First-principles data

DFT-HSE06 gives TaV2MoO6 (No. 146) (remark: doubtful) a magnetic moment of 0.30 μB per atom.